Computed values

With r2SCAN, against HSE06's band edges, we obtain for S_i in LiNbO3-type zinc tin trioxide (No. 161) an EC − ED of 0.49 eV and a deepest defect level measured from the nearest band edge of 0.49 eV. With r2SCAN+U, we obtain for Ni2CoV3(PO4)6 (R3) (remark: the magnetic order is undecided) a largest atom-resolved magnetic moment of 2.59 μ_B, a Js of 0.11 T and an energy by which FM order is favored over the best competing order of -4 meV per magnetic atom. With HSE06, we obtain for perovskite MnVO3 (Pnma) a volume per atom of 9.9 Å³ per atom. Calculations on Ba2 Ga1 Pr1 S5 (No. 69) with r²SCAN yield a volumetric mass density of 4.68 g/cm^3 and an energy above the lowest-energy combination of other phases of 32 meV per atom. Calculations on a neutral O vacancy in NaIr2O6 (P-31m) (O-rich) with r²SCAN yield an energy of formation of 2.56 eV. With HSE06, we obtain for Cd3 Mg1 O4 (No. 215) (remark: or more) a minimum vertical separation between the two lowest conduction bands near the CBM (HSE06) of 3 eV. Calculations on the Nb2 O7 Sr3 (103) surface (No. 139) with r²SCAN yield a work function φ of 2.78 eV. With r²SCAN, we obtain for the S2 Sc4 Zn1 (130) surface (No. 63) a work function φ of 3.38 eV. Calculations on the Cu1 Na1 O1 (110) surface (No. 139) with r²SCAN yield a valence band maximum below the vacuum level of 3.53 eV. Calculations on the (10-11) surface of Ti4GeN2 (P63/mmc) (slab: large) with RPBE yield an energy of hydrogen adsorption with the revised Perdew–Burke–Ernzerhof (RPBE) functional of -1.196 eV. Calculations on Be1 O4 Zn3 (No. 121) with r²SCAN yield a shear modulus of 61 GPa and a Young modulus of 164 GPa. With LDA, we obtain for Mo1 Ta5 (No. 123) a volumetric mass density of 16.50 g/cm^3, an energy above the lowest-energy combination of other phases of 7 meV per atom and an electronic DOS g(EF) of 1.06 per eV per atom. With r²SCAN, we obtain for the (10-14) surface of RbKCl2 (R-3m) a valence band maximum below the vacuum level of 6.41 eV. With r²SCAN, we obtain for Ni2 Rh3 (No. 12) a volumetric mass density of 11.20 g/cm^3, an energy above the lowest-energy combination of other phases of 47 meV per atom and an electronic DOS g(EF) of 1.28 per eV per atom. Calculations on Mg16 P16 Pd1 Sr7 (No. 8) (spin-unpolarized) with r2SCANh yield a formation enthalpy of -1.05 eV per atom. Calculations on V_O× in Ag1 As1 O3 (No. 148) (under oxygen-rich conditions) with r²SCAN yield an energy of formation of 3.08 eV. With r²SCAN, we obtain for Ga1 Mn7 N2 (No. 225) a largest atom-resolved magnetic moment of 3.81 μ_B, a Js of 0.00 T, an abs((N_↑ − N_↓)/(N_↑ + N_↓)) at EF of 0.00 % and an energy by which FM order is favored over the best competing order of -95 meV per magnetic atom. In the lab, Mn3.5Ga0.5N (alloy, perovskite, Pm-3m) shows a saturation moment per atom of 0.143 μB (0 K). With r2SCAN+U, we obtain for KY7Mo8F48 (P-1) a volume per atom of 16.4 Å³ per atom. With r²SCAN, we obtain for the As3 Cd2 Ge2 P1 (310) surface (No. 5) an E_surf of 0.66 J/m^2. With r²SCAN, we obtain for As24 F1 Nb24 Te24 (No. 69) (spin-unpolarized) a volume per atom of 21.3 Å³ per atom. With the study of doping limits (r2SCAN+rVV10, against HSE06's band edges), we obtain for Si1 Te3 Tl3 (No. 2) a p-type doping limit above the VBM of -0.31 eV. With HSE06, we obtain for strontium tetraborate (SrB4O7) (No. 31) a calculated minimum direct band gap of 9.59 eV. Calculations on Ba8CdSn7O16 (Cm) with r2SCANh yield a total magnetic moment per atom of 0.00 μB/atom. With r²SCAN, we obtain for the Ge2 Lu1 Ni2 (103) surface (No. 139) (spin-unpolarized) a work function φ of 4.36 eV.